Simulation summary

monoclinic CoGe in C2/m (evaluated at temperature T = 300 K) was studied in r²SCAN, where its phonon frequency below which 50% of the heat is carried for a grain size of 100 nm equals 85 cm-1 and its phonon frequency below which 90% of the heat is carried for a grain size of 100 nm equals 216 cm-1. Within r²SCAN, LiLa2ReO6 in P21/c is found to have a u_rms(Re) along a at 298 K of 0.064 angstrom, a b-axis RMS displacement of Re at 298 K of 0.066 angstrom, a 298 K rms displacement ⟨u_c²⟩^(1/2) of rhenium atoms of 0.064 angstrom, a u_rms(O) along a at 298 K of 0.091 angstrom, a b-axis RMS displacement of O at 298 K of 0.093 angstrom and a 298 K rms displacement ⟨u_c²⟩^(1/2) of oxygen atoms of 0.089 angstrom. Within HSE06 + SOC, free holes in Cu2ZrTe2Se in C2/m is found to have a peak relaxation-time-normalized power factor at 300 K of 3.4 ×10¹⁰ W/(m K² s), a peak relaxation-time-normalized power factor at 600 K of 9.4 ×10¹⁰ W/(m K² s) and a peak relaxation-time-normalized power factor at 900 K of 18 ×10¹⁰ W/(m K² s). Ba3PdAl10O20 in C2/m was studied in r²SCAN, where its mass-specific isochoric heat capacity at 298 K equals 0.524 J g⁻¹ K⁻¹. Within r²SCAN, LaScS3 in Pnma is found to have a 1D u_rms(La) at 298 K of 0.098 angstrom, a 1D u_rms(Sc) at 298 K of 0.086 angstrom and a 1D u_rms(S) at 298 K of 0.096 angstrom. Within r²SCAN+rVV10 and r²SCAN, AgIn5Te4Se4 in P-42m is found to have a highest thickness-shear piezoelectric coupling K² of 1.5 %, a max. e31,f (clamped film) of 0.18 C/m² and a max. energy harvesting FoM of 0.3 GPa. kieserite-type NiSeO4·H2O was studied in r²SCAN+U and HSE06, where its frequency of the highest polar LO mode equals 3300 cm-1. ZnInON in Pmc2_1 was studied in r²SCAN, where its elastic stiffness C11 equals 216 GPa, its elastic stiffness C12 equals 105 GPa, its elastic stiffness C13 equals 102 GPa, its elastic stiffness C22 equals 182 GPa, its elastic stiffness C23 equals 91.3 GPa and its elastic stiffness C33 equals 219 GPa. ordered Ga0.25Al0.75N in Cm was studied in r²SCAN, where its refractive index nc (E ∥ c) equals 2.101, its index of refraction for b-polarized light equals 2.101 and its n for E ∥ (θ = 62° from z, φ = 0° from x) equals 2.142. K2TiO3 in Cmcm was studied in r²SCAN, where its mass-specific isochoric heat capacity at 298 K equals 0.699 J g⁻¹ K⁻¹. Within r²SCAN+U, CuNiF6 in R-3 is found to have a Cu–F nearest-neighbor distance of 1.88 angstrom and a Ni–F nearest-neighbor distance of 1.89 angstrom. Within HSE06 + SOC, electrons in Ba2GaHP4O14 in P-1 is found to have a thermoelectric power at 300 K and a carrier density of 1e+18 cm⁻³ of -402 uV/K, a thermoelectric power at 300 K and a carrier density of 1e+19 cm⁻³ of -212 uV/K and a thermoelectric power at 300 K and a carrier density of 1e+20 cm⁻³ of -68 uV/K.